Calculated properties

Calculations on AgZnScF₆ (P3̄1c, no. 163) with DFT-r2SCAN yield a rate of change of the top mode's frequency with pressure of 4.5 cm-1/GPa, a mode Grüneisen parameter of the highest-frequency phonon of 0.35, a minimum mode Grüneisen parameter for frequencies at or above 50 cm-1 of -3.6 and a B of 43 GPa.
Calculations on Y3PN5 (I4/mcm) with DFT-r2SCAN yield a rate of change of the top mode's frequency with pressure of 4.3 cm-1/GPa, a mode Grüneisen parameter of the highest-frequency phonon of 0.74, a minimum mode Grüneisen parameter for frequencies at or above 50 cm-1 of 0.4 and a B of 167 GPa.